Simulation summary

DFT (r2SCAN) run on Cd3HgZn2S6 [Cm, #8] finished: volume per atom = 23.5 Å³ per atom
DFT-PBEsol run on V6CN2 [P312, #149] finished: density of states within about 0.2 eV of the Fermi energy = 0.516 states/eV per atom